Computed values

SiH2Cl2* → SiHCl2* + H* on Ni/Si-terminated NiSi(111) with 8.6 preadsorbed CO per nm², surface cell area 1.16 nm² / optB88-vdW//rev-vdW-DF2 (remark: the same calculation in rev-vdW-DF2 missed its lab check on clean surfaces' barriers; the layer rearranges into a higher form than its reference, and a lower one may exist; the surface itself rearranges; the barrier may be too high, as the path starts above the reactants' lowest state) / E_a,rev (from separately adsorbed products): 1.61 eV
reaction IrF* → Ir* + F* on Si-terminated IrSi(011) (axes b < a < c) precovered with 5.1 F per nm², surface cell area 1.57 nm² / r2SCAN+rVV10//rev-vdW-DF2 (remark: the same calculation in rev-vdW-DF2 missed its lab check on clean surfaces' barriers; the surface itself rearranges; the layer rearranges into a higher form than its reference, and a lower one may exist; an adsorbed state may be short-lived) / E_a,rev (from separately adsorbed products): 0.23 eV
the reaction SiCl4* → SiCl3* + Cl* on Si-terminated tetragonal WSi2(112) precovered with 14.5 Si per nm², 1.24 nm² cell / rev-vdW-DF2 (remark: this method missed its lab check on clean surfaces' barriers; the surface itself rearranges; the search may have missed a lower arrangement of the layer; the saddle is mainly another motion than the bond's breaking) / E_a,rev (from separately adsorbed products): 2.08 eV
SiH3Cl* → SiH3* + Cl* on Si-terminated PtSi(011) (b < a < c) with 5.1 F nm⁻² preadsorbed, surface cell area 1.58 nm² / r2SCAN+rVV10//rev-vdW-DF2 (remark: the same calculation in rev-vdW-DF2 missed its lab check on clean surfaces' barriers; the surface itself rearranges; the layer rearranges into a higher form than its reference, and a lower one may exist) / E_a,rev (from separately adsorbed products): 1.36 eV
reaction AlH(CH3)2* → AlH(CH3)* + CH3* on Al/Ni-terminated NiAl(110) precovered with 2.4 dmap per nm², 1.64 nm² cell, dmap: 1-dimethylamino-2-propoxide / optB88-vdW//rev-vdW-DF2 (remark: the same calculation in rev-vdW-DF2 missed its lab check on clean surfaces' barriers; the layer rearranges into a lower form than its reference; the layer has a lower arrangement that the search missed) / E_a,rev (from separately adsorbed products): 0.94 eV
surface reaction SiCl4_ad → SiCl3_ad + Cl_ad on Si-terminated Mo3Si(110) in the presence of 11.8 coadsorbed N per nm², surface cell area 1.35 nm² / r2SCAN+rVV10//rev-vdW-DF2 (remark: the same calculation in rev-vdW-DF2 missed its lab check on clean surfaces' barriers; the surface itself rearranges; the layer rearranges into a higher form than its reference, and a lower one may exist; the layer rearranges into a lower form than its reference; the layer has a lower arrangement that the search missed; counts from the reactant's rearranged layer; may include a further rebuilding of the surface) / E_a,rev (from separately adsorbed products): 2.38 eV
SiH2I2* dissociation to SiHI2* and H* on the Co/Si-terminated CoSi(100) surface at a preadsorbed Cl coverage of 8.5 nm⁻², surface cell area 1.17 nm² / rev-vdW-DF2 (remark: this method missed its lab check on clean surfaces' barriers; the surface itself rearranges; the layer rearranges into a higher form than its reference, and a lower one may exist) / E_a,rev (from separately adsorbed products): 0.51 eV
the reaction Si2H6* → SiH3SiH2* + H* on Ru/Si-terminated CsCl-type RuSi(110) precovered with 7.2 Cl per nm², 0.97 nm² cell / optB88-vdW//rev-vdW-DF2 (remark: the same calculation in rev-vdW-DF2 missed its lab check on clean surfaces' barriers; the surface itself rearranges; an adsorbate has partly split; the layer rearranges into a higher form than its reference, and a lower one may exist) / E_a,rev (from separately adsorbed products): 0.32 eV
SiH2I2* → SiHI2* + H* on the Si-terminated NbSi2(10-12) surface with 7.8 CH3O/nm² preadsorbed, surface cell area 1.53 nm² / rev-vdW-DF2 (remark: this method missed its lab check on clean surfaces' barriers; the surface itself rearranges; includes a transfer of charge that depends on the cell, and is probably overstated; the barrier may be too high, as the path starts above the reactants' lowest state; the layer rearranges into a higher form than its reference, and a lower one may exist; the barrier may be too low, as DFT didn't follow the whole path) / E_a,rev (from separately adsorbed products): 1.07 eV
CH3CH2OH* → CH3CHOH* + H* on Rh(111) precovered with 9.9 F/nm², surface cell area 1.01 nm² / r2SCAN+rVV10//rev-vdW-DF2 (remark: the same calculation in rev-vdW-DF2 missed its lab check on clean surfaces' barriers; includes a transfer of charge that depends on the cell, and is probably overstated; the slab's lower magnetic state isn't used) / E_a,rev (from separately adsorbed products): 1.04 eV
reaction (Cp)* → cyclo[CCHCHCHCH]* + H* on Ni-terminated δ-Ni2Si(100) (axes b < a < c) precovered with 15.3 Si per nm², surface cell area 1.05 nm² / optB88-vdW//rev-vdW-DF2 (remark: the same calculation in rev-vdW-DF2 missed its lab check on clean surfaces' barriers; the barrier may be too high, as the path starts above the reactants' lowest state) / E_a,rev (from separately adsorbed products): 1.50 eV / change in transition-state energy from the clean surface, with both energies relative to the gas: 1.01 eV
the reaction Al(CH3)3* → Al(CH3)2* + CH3* on Al-terminated θ-CuAl2(001) precovered with 2.2 Me-amd per nm², 1.83 nm² cell, Me-amd: N,N'-dimethylacetamidinate / RPBE//rev-vdW-DF2 (remark: the layer has a lower arrangement that the search missed) / E_a,rev (from separately adsorbed products): 0.76 eV / transition-state energy relative to the gas-phase reactant: 0.92 eV
the reaction HCOOH* → HCOO* + H* on Mo(110) precovered with 5.3 I per nm², 1.12 nm² cell / RPBE//rev-vdW-DF2 (remark: the layer rearranges into a higher form than its reference, and a lower one may exist; the top lies below the separated reactants or products) / E_a,rev (from separately adsorbed products): 1.26 eV / change in transition-state energy from the clean surface, with both energies relative to the gas: 0.52 eV